Computed values

compound	space group	system	method	remark	result
Zn5Fe4	No. 139	-	r2SCAN	-	calculated band gap 0.00 eV
Fe7Ir	Im-3m	(310) surface	r2SCAN	-	surface formation energy 2.59 J m-2
Be3Co4V	No. 123	-	r2SCAN+DMFT at 600 K with a fixed double counting, paramagnetic, with an assumed rate for phonons	with mostly assumed scattering	ρ(T = 600 K) calculated within DMFT 47.3 μΩ cm; S(600 K) from paramagnetic DMFT 6 μV K⁻¹
BiNi2S	No. 129	-	r2SCAN, from the optical spectrum	-	plasma frequency of the Drude term 4.11 eV